First-principles data

Q: What does PBE give for LaOsAl4Si2 [P4/mmm]?
A: The formation energy is -0.5 eV/atom.

Q: What does r²SCAN0 give for MgSiF6 [P312]?
A: The net magnetic moment is 0.0 μB/atom.

Q: What does r2SCAN give for CsCdTl3 [I4mm]?
A: The volume is 36 Å³/atom.

Q: What does r2SCAN give for Na4Ag2S3 [C2]?
A: The volume is 23 Å³/atom.